{"compound": "vacuum-separated Hf₀.₅Zr₀.₅O₂ (001) slab containing 6 cation planes and constructed from the tetragonal structure (space group P42/nmc)", "system": "indexed on a 3.6 × 3.6 × 5.2 Å cell, Hf and Zr in alternate planes, with 2 × (O replaced by NH) on each face per 26 Å² cell", "method": "HSE06 on r2SCAN+rVV10 geometries", "remark": "not checked against measurements", "parent-crystal ΔE vs. bulk monoclinic (P21/c) [meV per cation]": 124.3}
{"compound": "a free-standing (101) film of 5 cation layers cut from polar orthorhombic (Pca21) ZrO2", "system": "polar axis c, bare, faces named by its polarization as cut", "method": "r2SCAN on r2SCAN+rVV10 geometries", "remark": "not checked against measurements", "parent-crystal ΔE vs. bulk monoclinic (P21/c) [meV per cation]": 50.0}
{"compound": "free-standing (101) slab of polar orthorhombic (Pca21) HfO₂ with 8 cation layers", "system": "polar axis c, with 1 × (O replaced by 2 Cl) on each face per 36 Å² cell, faces named by its polarization as cut", "method": "one-shot HSE06 on r2SCAN+rVV10 orbitals and geometries", "remark": "not checked against measurements", "parent-crystal ΔE vs. bulk monoclinic (P21/c) [meV per cation]": 71.9}